First-principles data

crystal  space group  system  method  remark  calculated direct band gap [eV]  measured
C7 Si5 Ti2  R3m, No. 160  -2.25% isotropic strain within the (0001) plane  GFN1-xTB (tight binding)  -  0.655  -
CH3F2NOS  P-1  +1% biaxial strain in the (100) plane  HISS  -  7.967  -
Cd1 Cs1 K1 Pb1  Ama2, No. 40  -  DFT (LDA)  -  0.511  -
ordered Zn₀.₂Hg₀.₈Se₀.₄Te₀.₆  I-4m2, No. 119  +1% isotropic strain within the (001) plane  hybrid DFT (HSE06)  -  0.174  -
C₄H₆N₂Te₂Ge  Pmmn, No. 59  -  HSE06+D3  -  3.821  -
Cd1 O3 Sn2  P2₁/m, No. 11  -  vdW-DF3-opt1  doubtful: the gap is so narrow that the bands may be crossed or inverted  0.185  -
ScTiTaO6  P-31c  -  MN15  -  6.716  -
36H-SiC  -  -2.25% biaxial strain in (0001), no Poisson relaxation  r²SCAN+D3(BJ)  -  3.330  unstrained SiC (3C, F-43m): smallest direct gap = 6.0 eV (298 K)